- BaCeNCl3 [Ima2, no. 46], +2.4% biaxial strain parallel to (001): DFT-PBE total energy per atom referenced to zero strain 3.129 meV per atom, mean in-plane normal stress in the tension-positive convention 0.717 GPa
- rhenium [P63/mmc, no. 194], +1% strain applied along the [0001] axis: DFT-PBE mean strain normal to the load axis -0.244 %
- tantalum disilicide [I4/mmm, no. 139], using the WSi2 cell parameters: SevenNet-0 (machine-learned potential) frequency of the lowest Γ-point optical mode (negative values denote imaginary frequencies) 232.6 cm-1
- L12 CuAu3: DFT-PBE (remark: without LO-TO splitting) highest Γ-point phonon frequency 151 cm-1
- 2H-silicon carbide [P63mc, no. 186], wurtzite input cell: EDIP (force field) shear modulus (VRH average) 152.3 GPa, aggregate Young's modulus Y (VRH) 373.0 GPa, elastic constant C11 437.0 GPa, elastic constant C12 128.7 GPa, elastic constant C13 112.2 GPa, elastic constant C33 453.1 GPa; vs lab value: SiC (phase not stated): shear modulus 168.3 GPa (298 K, sample density 3.128 g/cm3), Young's modulus 440 GPa (ceramic, fully dense)
- NaLi2F3 [P21/m, no. 11]: DFT-PBEsol (remark: doubtful) reciprocal of the direction-averaged inverse hole effective mass 3.191 m_e
- NbSi5C6 [P3m1]: SevenNet-0 (machine-learned potential) frequency of the lowest Γ-point optical mode (negative values denote imaginary frequencies) 80.68 cm-1
- ZnSnAsSb [R3m, no. 160]: DFT-PBE (remark: doubtful) N(E) within ~0.2 eV of E_F 0.048 states/eV per atom
- GdB5C [P4mm, no. 99]: SCAN electronic DOS g(E_F) 0.270 states/eV per atom, near-E_F spin polarization -15.63 %, maximum atom-resolved spin moment 6.770 μ_B
- Hf3ZrC2N2 [I4/mmm, no. 139]: DFT-PBEsol volume 11.9 A^3/atom
- Bi2TeSe [P3m1, no. 156]: PET-OMat-S+D3(BJ) (machine-learned potential) volume 31.5 A^3/atom
- YCoGa [Pnma]: DFT-PBE net magnetization 0.00 μB per atom
- Pb2HfSnO6 [I4mm, no. 107]: DFT-PBEsol volume 13.9 A^3/atom
- HfZr2SiO8 [C222, no. 21]: SevenNet-0 (machine-learned potential) B_0 185 GPa
- GeSSe [P3m1, no. 156], +1% strain applied along the [1-100] axis: r²SCAN+rVV10 volume 21.5 A^3/atom
- TiMoN2 [P-6, no. 174], +1.5% biaxial strain parallel to (0001): optB88-vdW N(E) within ~0.4 eV of E_F 0.192 states/eV per atom
- In3NPAs [P3m1, no. 156], -1.5% strain applied along the [0001] axis: DFT-PBE N(E) within ~0.2 eV of E_F 0.121 states/eV per atom, total energy per atom referenced to zero strain 1.917 meV per atom, uniaxial stress (+ tensile, − compressive) -1.580 GPa
- H2MnO2, isolated sheet, in-plane strain: +2%, biaxial: MACE-MPA-0 (machine-learned potential) (remark: without LO-TO splitting) highest Γ-point phonon frequency 3719 cm-1
- Cu2AsCl [P3m1, no. 156]: DFT-PBE formation energy per atom -0.11 eV per atom
- Y2PBrCl2 [Pmmm, no. 47]: DFT-PBEsol formation energy per atom -1.72 eV per atom
- HfTiTa2Si8 [Pm]: DFT-r2SCAN formation energy per atom -0.39 eV per atom
- rubidium tin bromide [Pm-3m, no. 221]: TPSS formation energy per atom -1.29 eV per atom
- Ag2CuBi [Pmm2]: PBE+SOC N(E) within ~0.2 eV of E_F 0.342 states/eV per atom
- PdAuSn8 [C222, no. 21]: PET-MAD-S 1.6 (machine-learned potential) shear modulus (VRH average) 18.96 GPa, aggregate Young's modulus Y (VRH) 50.92 GPa